formula & space group & system & theory & remark & ΔE$_{sub}$ [eV] \\
\hline
Hf2SnSSe5 & P3m1 & Al substituting for Sn, 1 in 4 & r2SCAN+rVV10 & doubtful: it includes the strain energy of another functional's geometry & -0.46 \\
tetragonal TaPt$_{12}$In$_{3}$ & P4/mmm & Ge replacing In ($\mathrm{Ge_{In}}$) (site 1 of 2), site fraction 1/6 & MACE-MPA-0 (machine-learned potential) & - & 0.49 \\
tetragonal ScAg$_{2}$In$_{4}$ & P4/mmm & Zn replacing In ($\mathrm{Zn_{In}}$), site fraction 1/16 & r²SCAN & - & 0.28 \\
ordered SnS$_{1.5}$Te$_{0.5}$ & - & Bi replacing Sn ($\mathrm{Bi_{Sn}}$) (next to 4 S and 2 Te) in a sheet, site fraction 1/12 & HSE06 & doubtful: it includes the strain energy of another functional's geometry & 1.30 \\
orthorhombic MnFe$_{2}$Ga$_{3}$ & Cmmm & Co replacing Fe ($\mathrm{Co_{Fe}}$), site fraction 1/12 & SevenNet-0 (machine-learned potential) & - & -0.09 \\
monoclinic ScInAlN$_{3}$ & P2/m & Pb replacing Al ($\mathrm{Pb_{Al}}$), site fraction 1/4 & optB88-vdW & doubtful: it includes the strain energy of another functional's geometry & 4.98 \\
indium(III) nitride (InN) & - & Na replacing In ($\mathrm{Na_{In}}$), site fraction 1/24 & rMS-RPBEl & doubtful: it includes the strain energy of another functional's geometry & 3.04 \\
In5N2PAs2 & Cm & S substituting for As, 1 in 6 & AM05 & doubtful: it includes the strain energy of another functional's geometry & -0.62 \\
CsLiFeS2 & Cmme & As substituting for S, 1 in 12 & r2SCAN+rVV10 & - & 2.51 \\
hexagonal AuAg$_{5}$ & P-62m & Pd replacing Ag ($\mathrm{Pd_{Ag}}$) (next to 9 Ag and 3 Au), site fraction 1/30 & HSE06 & doubtful & -0.46 \\
monoclinic Sn$_{5}$Ge$_{8}$C & Cm & Pb replacing Sn ($\mathrm{Pb_{Sn}}$) (site 5 of 5), site fraction 1/15 & AM05 & doubtful: it includes the strain energy of another functional's geometry & 0.68 \\
triclinic Y$_{6}$SbP$_{2}$S$_{3}$ & P-1 & C replacing S ($\mathrm{C_{S}}$) (site 2 of 2), site fraction 1/9 & r²SCAN & - & 3.67 \\
orthorhombic Ga$_{5}$AlSb$_{6}$ & Pmm2 & Zn replacing Ga ($\mathrm{Zn_{Ga}}$) (site 2 of 3), site fraction 1/10 & mBEEF & doubtful: it includes the strain energy of another functional's geometry & 0.52 \\
B2 MnPd & Pm-3m & Si replacing Pd ($\mathrm{Si_{Pd}}$), site fraction 1/16 & PBEsol & - & 0.40 \\
monoclinic Cs$_{2}$PtP$_{2}$ & C2/c & C replacing P ($\mathrm{C_{P}}$), site fraction 1/12 & PBEsol & - & 3.33 \\
Hf4GeC2Bi & P-6m2 & Si substituting for Ge, 1 in 4 & r²SCAN & - & 0.23 \\
Bi3Te2S & P-3m1 & Au substituting for Bi (next to 3 S), 1 in 18 & r2SCAN+rVV10 & - & 1.62 \\
tetragonal Hf$_{3}$Si$_{2}$ & P4/mbm & Mo replacing Si ($\mathrm{Mo_{Si}}$), site fraction 1/12 & PBEsol & - & 3.50 \\
C11b Cr$_{2}$Al & - & Ag replacing Cr ($\mathrm{Ag_{Cr}}$), site fraction 1/18 & HSE06 & - & 0.73 \\
tetragonal TiWCo$_{3}$Al$_{3}$ & P-4m2 & Hf replacing W ($\mathrm{Hf_{W}}$), site fraction 1/4 & MACE-MPA-0 (machine-learned potential) & - & -1.16 \\
Nb4Al2CN & P-3m1 & Ti substituting for Nb (next to 3 C), 1 in 16 & LDA & doubtful: it includes the strain energy of another functional's geometry & -0.60 \\
SrIrIn4 & Pmma & Zn substituting for In (next to 2 Ir), 1 in 16 & PET-OMat-S (machine-learned potential) & - & -0.19 \\
tetragonal BaIr$_{4}$Si$_{4}$ & I4/m & Al replacing Si ($\mathrm{Al_{Si}}$), site fraction 1/12 & rSCAN & doubtful: it includes the strain energy of another functional's geometry & -0.01 \\
hexagonal Ba$_{3}$Al$_{5}$ & P6$_{3}$/mmc & Ge replacing Al ($\mathrm{Ge_{Al}}$) (3-fold site), site fraction 1/20 & MS-B86bl & doubtful: it includes the strain energy of another functional's geometry & -0.79 \\
CrMnAs & P4/nmm & Mg substituting for Mn, 1 in 8 & SevenNet-0 (machine-learned potential) & doubtful & -0.20 \\
Sr2Au3AgAl4 & C222 & Cd substituting for Al (site 3 of 3), 1 in 12 & LDA & doubtful: it includes the strain energy of another functional's geometry & 0.55 \\
monoclinic ordered AgInSe$_{1.5}$Te$_{0.5}$ & C2 & Ga replacing In ($\mathrm{Ga_{In}}$), site fraction 1/8 & r²SCAN & - & 0.07 \\
calcium titanate-type magnesium aluminum oxide & - & Nb replacing Mg ($\mathrm{Nb_{Mg}}$), site fraction 1/10 & PBEsol & - & 5.92 \\
rhombohedral Li$_{2}$PdTeO$_{6}$ & R3 & As replacing Te ($\mathrm{As_{Te}}$), site fraction 1/4 & HSE06 & doubtful: it includes the strain energy of another functional's geometry & 1.20 \\
tetragonal MnPtNi$_{2}$N & P4/mmm & vanadium replacing Mn, site fraction 1/8 & SevenNet-l3i5 (machine-learned potential) & - & -1.02 \\
orthorhombic MgLa$_{2}$Zn$_{4}$In$_{3}$ & C222 & Au replacing In ($\mathrm{Au_{In}}$) (4-fold site), site fraction 1/9 & PBEsol & - & -0.06 \\
alpha-strontium carbodiimide & Pnma & Ba replacing Sr ($\mathrm{Ba_{Sr}}$), site fraction 1/8 & r²SCAN & - & 0.26 \\